1. clean W(110) surface, H2O adsorbed on a full inhibitor layer of 1,3-dimethylimidazol-2-ylidene (bound by IMe → C5H7N2* + ½ H2; 3.4 per nm²), supercell area of 1.48 nm²: transition-state theory on r²SCAN+rVV10 (remark: this method missed its lab check on layers' densities and losses) k$_B$ T² d ln k$_{des}$/dT for molecular desorption at 250 °C 0.31 eV, log10(ν$_{des}$ / s⁻¹) for desorption of the intact molecule at 250 °C 15.0, common logarithm of k$_{des}$ in s⁻¹ for the molecularly adsorbed species leaving intact at 150 °C 11.3, common logarithm of k$_{des}$ in s⁻¹ for the molecularly adsorbed species leaving intact at 250 °C 12.0, common logarithm of k$_{des}$ in s⁻¹ for the molecularly adsorbed species leaving intact at 350 °C 12.5, common logarithm of k$_{des}$ in s⁻¹ for the molecularly adsorbed species leaving intact at 450 °C 12.8
2. amorphous SiO2 with 4.1 OH per nm², reaction O-H* + Ru(EtCp)2 → O-Ru(EtCp)* + EtCpH (Ru(EtCp)2 = bis(ethylcyclopentadienyl)ruthenium) at a full inhibitor layer of (dimethylamino)dimethyl(3,3,3-trifluoropropyl)silane (bound by SiMe2(C2H4CF3)(NMe2) + H* → SiC5H10F3* + C2H7N; 2.1 per nm²), 1.45 nm² cell, gas at 10 Pa: transition-state theory on r²SCAN+rVV10 (remark: not checked against measurements; one patch of a glass that a learned potential made; the separated products may be too high; the slab has a lower form; with estimated vibrations) Arrhenius activation energy for desorption of the gaseous product at 250 °C 0.95 eV, log10 of the pre-exponential factor for product desorption in s⁻¹ at 250 °C 20.5, log10 of the desorption rate constant of the gaseous product in s⁻¹ at 250 °C 11.4
3. bare TiN(100), reaction [C5H7N2]* + Mo(CO)6 → [C5H7N2]Mo(CO)5* + CO at a full inhibitor layer of 1,3-dimethylimidazol-2-ylidene (bound by IMe → C5H7N2* + ½ H2; 3.4 per nm²), 1.78 nm² cell: rev-vdW-DF2//r²SCAN+rVV10 (remark: not checked against measurements; from a constrained structure, not a true saddle; its electronic state is in doubt; the adsorbed precursor is ionized, so this holds only at about one per cell) E$_a$ from the adsorbed state 3.47 eV
4. clean Co(0001) surface, reaction Ru(acac)3 → Ru(acac)2* + acac* (Ru(acac)3 = tris(acetylacetonato)ruthenium), supercell area of 1.47 nm²: optB88-vdW//r²SCAN+rVV10 (remark: r2SCAN+rVV10 missed its lab check on barriers; crowded by its periodic images; from a constrained structure, not a true saddle; the adsorbed molecule has a nearly broken bond) E$_a$ from the adsorbed state 0.45 eV
5. amorphous Al$_2$O$_3$ surface with an OH density of 7.2 nm⁻², reaction Mo(CO)6 → Mo(CO)5* + CO at a full inhibitor layer of octylphosphonic acid (bound by OctPO3H2 → OctPO3H2*; 4.5 per nm²), supercell area of 1.11 nm²: rev-vdW-DF2//r²SCAN+rVV10 (remark: not checked against measurements; a structure isn't fully relaxed; from a constrained structure, not a true saddle; one patch of a glass that a learned potential made; the reference layer relaxed to a lower form; the slab has a lower form) apparent activation energy relative to the separated reactants 6.53 eV, E$_a$ from the adsorbed state 6.97 eV
6. amorphous HfO$_2$ bearing 6.7 fluorine atoms per square nanometer, reaction Ru(tmm)(CO)3 → Ru(tmm)(CO)2* + CO (Ru(tmm)(CO)3 = tricarbonyl(trimethylenemethane)ruthenium) at a full inhibitor layer of butanethiol (bound by BuSH + F* → C4H9S* + HF; 4.2 per nm²), less one molecule per cell,, supercell area of 1.19 nm²: optB88-vdW//r²SCAN+rVV10 (remark: not checked against measurements; one patch of a glass that a learned potential made; the slab has a lower form) apparent activation energy relative to the separated reactants 0.84 eV, E$_a$ from the adsorbed state 1.79 eV, shift of the transition-state energy by the inhibitor, inhibited less uninhibited surface, each at its best site 0.27 eV, reaction energy to the adsorbed products, relative to the separated reactants 0.76 eV, reaction energy from the separated reactants to the separated products 0.77 eV
7. clean Ru(0001) surface, reaction Ru(tmm)(CO)3 → C7H5O3Ru* + H* (by C-H scission; Ru(tmm)(CO)3 = tricarbonyl(trimethylenemethane)ruthenium) at a full inhibitor layer of FC6H4NH2 (bound by FC6H4NH2 → C6H5NF* + ½ H2; 2.5 per nm²), 10 Pa gas pressure, 1.57 nm² cell: transition-state theory on rev-vdW-DF2//r²SCAN+rVV10 (remark: not checked against measurements; from a constrained structure, not a true saddle; the top may be a constrained point on the way into the layer; with estimated vibrations) log10[k(250 °C)/s⁻¹] for the adsorbed precursor state reacting -2.0, log10(k_−1/s⁻¹) for the reverse step at 250 °C 6.3, log10 of the reactive uptake coefficient at 250 °C -15.3
8. clean Cu(111) surface, reaction Mn(iPr-amd)2 → C16H33MnN4* + H* (by C-H scission; Mn(iPr-amd)2 = bis(N,N'-diisopropylacetamidinato)manganese), supercell area of 1.48 nm²: optB88-vdW//r²SCAN+rVV10 (remark: r2SCAN+rVV10 missed its lab check on barriers; crowded by its periodic images) apparent activation energy relative to the separated reactants -1.07 eV
9. OH/H-terminated Si(100)-(2×1) (one of each per dimer, all OH on the same side of the dimer row), reaction O-[C3H9Si]* + MoO2Cl2 → O-MoOCl2(O[C3H9Si])* at a full inhibitor layer of (dimethylamino)trimethylsilane (bound by SiMe3(NMe2) + H* → SiC3H9* + C2H7N; 3.4 per nm²), supercell area of 1.18 nm²: optB88-vdW//r²SCAN+rVV10 (remark: not checked against measurements; an electron may have moved between the precursor and the surface) apparent activation energy relative to the separated reactants 1.92 eV, E$_a$ from the adsorbed state 2.36 eV
10. OH-terminated wz-CoO(0001), 5.7 bridge-bonded OH per nm², a model for cobalt's native oxide, reaction [C4H9O3P]H* + MoCl5 → [C4H9O3P]MoCl4* + HCl at a full inhibitor layer of butylphosphonic acid (bound by BuPO3H2 → PC4H10O3* + H*; 2.8 per nm²), 10 Pa gas pressure, 1.40 nm² cell: transition-state theory on optB88-vdW//r²SCAN+rVV10 (remark: not checked against measurements; an unconfirmed saddle; its electronic state is in doubt; this method nearly closes the oxide's gap; with estimated vibrations) Arrhenius activation energy of the reaction from the adsorbed state at 400 °C 0.63 eV, log10[k(400 °C)/s⁻¹] for the adsorbed precursor state reacting 8.5, log10 of the reactive uptake coefficient at 400 °C 0.0
11. hexagonal La$_2$O$_3$(0001) surface with a hydroxyl density of 10.0 OH/nm², reaction O-H* + Hf(NMe2)4 → O-Hf(NMe2)3* + HNMe2 (Hf(NMe2)4 = tetrakis(dimethylamido)hafnium) at a full inhibitor layer of aniline (bound by aniline + OH* → C6H6N* + H2O; 3.3 per nm²), less one molecule per cell,, 10 Pa gas pressure, 1.20 nm² cell: transition-state theory on optB88-vdW//r²SCAN+rVV10 (remark: not checked against measurements; the slab has a lower form; the surface has many forms, and lower ones may exist; with estimated vibrations) log10 of the net rate per site in s⁻¹ at 150 °C, ignoring competing reactions -7.0, log10 of the net rate per site in s⁻¹ at 250 °C, ignoring competing reactions -6.8, log10 of the net rate per site in s⁻¹ at 350 °C, ignoring competing reactions -6.7
12. amorphous MoO3 with 4.1 OH per nm² (a model of molybdenum's native oxide), carrying the product of O-H* + Ru(C6H6)(chd) → O-Ru(C6H6)(chd·H)*, reaction Ru(C6H6)(chd·H)* + H2 → RuH(C6H6)* + chd·H2, 10 Pa gas pressure, 1.46 nm² cell: transition-state theory on optB88-vdW//r²SCAN+rVV10 (remark: not checked against measurements; a lower path may exist; one patch of a glass that a learned potential made; the precursor's own reaction is doubtful; with estimated vibrations) log10 of the net rate per site in s⁻¹ at 150 °C, ignoring competing reactions -16.4, log10 of the net rate per site in s⁻¹ at 250 °C, ignoring competing reactions -12.3, log10 of the net rate per site in s⁻¹ at 350 °C, ignoring competing reactions -9.8, log10 of the net rate per site in s⁻¹ at 450 °C, ignoring competing reactions -8.1